Computed values

Ru at the Σ11 (113)[1-10] symmetric tilt grain boundary in bcc Mo, substituting for Mo 1.1 Å from the boundary plane, one solute atom per 0.99 nm² / r2SCAN (remark: this method missed its lab check) / dopant or impurity segregation energy, bulk Mo substitutional site as zero (negative if trapped) -0.82 eV